Cs2TlInBr6 [Fm-3m]
functional: r2SCAN+rVV10
E_above_hull: 30 meV/atom
crystal binding energy relative to isolated atoms: 2.99 eV per atom
crystallographic density Dx: 4.65 g/cm^3
E_form (SOC): -1.427 eV per atom

In8Pd4Sr [No. 139]
functional: r2SCAN meta-GGA
interband imaginary permittivity ε″ at 0.5 eV: 73
interband imaginary permittivity ε″ at 0.75 eV: 63
interband imaginary permittivity ε″ at 1 eV: 40
interband imaginary permittivity ε″ at 1.25 eV: 30
interband imaginary permittivity ε″ at 1.5 eV: 31
interband imaginary permittivity ε″ at 2 eV: 21

double perovskite AlO6SbSr2
functional: r2SCAN shifted to the HSE06 gap
long-wavelength limit of the optical refractive index n∞: 1.86
high-frequency dielectric constant: 3.48
RI at 589 nm: 1.89
Abbe coefficient: 52
direct absorption onset at α = 1 μm⁻¹: 4.95 eV
theoretical optical absorption onset relative to Eg: 0.82 eV

Al2Pt9W [No. 123]
functional: r2SCAN meta-GGA
remark: metallic, and in good metals electrons carry most of the heat
B/G: 2.58
longitudinal sound velocity: 4.58 km s⁻¹
transverse sound velocity: 2.31 km s⁻¹
average elastic wave velocity vm: 2.60 km s⁻¹
TD: 314 K
minimum lattice thermal conductivity: 0.84 W/m-K

CPSe2Y4 [No. 10]
functional: r2SCAN meta-GGA
stiffness matrix element C46: 17.2 GPa

InLa6Sn [No. 123]
functional: r2SCAN meta-GGA
indium 5p occupation number per atom: 2.2
EF-referenced center of mass of the occupied In 5p partial DOS: -1.15 eV
tin 5s occupation number per atom: 1.3
EF-referenced center of mass of the occupied Sn 5s partial DOS: -7.10 eV
tin 5p occupation number per atom: 2.9
EF-referenced center of mass of the occupied Sn 5p partial DOS: -1.88 eV

NpSbTe4 [No. 12], 237Np Mössbauer resonance
functional: r2SCAN+rVV10
Np Mössbauer isomer shift with respect to NpAl2: 1 mm/s

Ba6O2Sn [No. 12]
functional: r2SCAN+rVV10
shortest Ba–O distance: 2.48 Å
shortest Ba–Sn distance: 3.45 Å

double perovskite Ca2InNbO6
functional: r2SCAN meta-GGA
indium 5s occupation number per atom: 0.6
barycentre of the filled part of the In 5s band referenced to the valence band edge Ev: -5.17 eV
indium 5p occupation number per atom: 0.7
barycentre of the filled part of the In 5p band referenced to the valence band edge Ev: -3.02 eV
niobium 4d occupation number per atom: 2.6
barycentre of the filled part of the Nb 4d band referenced to the valence band edge Ev: -3.16 eV

Co2IrPt3 [No. 65]
functional: r2SCAN meta-GGA
local magnetic moment on Ir: 0.66 Bohr magnetons

P2Se6Zr [No. 84]
functional: r2SCAN+rVV10
modulus of rigidity (G): 14.7 GPa
tensile modulus: 36.8 GPa
ν: 0.26
crystallographic density Dx: 4.29 g/cm^3
bulk modulus of elasticity: 22.1 GPa
AU: 2.3

GeNb2Pd8 [No. 71]
functional: r2SCAN meta-GGA
Nb 4d projected DOS at the Fermi level (states/eV per Nb atom): 1.11
Pd 4d projected DOS at the Fermi level (states/eV per Pd atom): 0.16
Ge 4s projected DOS at the Fermi level (states/eV per Ge atom): 0.021
Ge 4p projected DOS at the Fermi level (states/eV per Ge atom): 0.11

CuS4ScSn [No. 74]
functional: HSE06 hybrid DFT
theoretical min. direct gap: 0.84 eV
theoretical band gap with SOC: 0.84 eV
theoretical lowest direct energy gap with spin–orbit effects: 0.84 eV

ZnZr3 [No. 223]
functional: r2SCAN meta-GGA
Bader volume averaged over Zr sites: 19.7 Å³
Bader volume averaged over Zn sites: 23.4 Å³

SbSn3Zr5 [No. 193]
functional: r2SCAN meta-GGA
reflectance (λ = 450 nm): 45 %
reflectance (λ = 550 nm): 43 %
reflectance (λ = 633 nm): 52 %
reflectance (λ = 650 nm): 53 %

Al3Np [No. 221]
functional: r2SCAN meta-GGA
Drude plasma frequency: 3.63 eV
Fermi velocity vF (rms): 4.49 ×10⁵ m/s
λ × ρ0: 17.7 ×10⁻¹⁶ Ω m²

NaO6PtTe [No. 163]
functional: r2SCAN meta-GGA
E_f: -1.01 eV per atom

PdAgGa3 [C2/m]
functional: r2SCAN meta-GGA
spectral width of the indefinite-permittivity range: 0.00 eV
average interband dielectric loss factor ε″ over the 800–2500 nm band: 52

Ir2LaMg5 [No. 71]
functional: r2SCAN meta-GGA
E_f: -0.42 eV per atom

La8As3SeS4 [R-3m]
functional: r2SCAN+rVV10
shortest La–S distance: 2.95 Å
shortest La–As distance: 3.02 Å
shortest La–Se distance: 3.06 Å

ordered Mg1.5Zn3.5Cu [No. 166]
functional: r2SCAN meta-GGA
bulk elastic modulus: 86 GPa

Au2BaZn6 [No. 123]
functional: r2SCAN meta-GGA
real part of the dielectric constant at a wavelength of 633 nm: -19
ε2 at 633 nm: 22

YNpBr6 [C2]
functional: r2SCAN+rVV10
me*: 26.00 m_e

AlV6W5 [No. 71]
functional: r2SCAN meta-GGA
lightness in the CIE L*a*b* color space: 80
CIE 1976 a* coordinate: 2
CIELAB b* (+ yellow, − blue): 3
chroma (C*ab): 4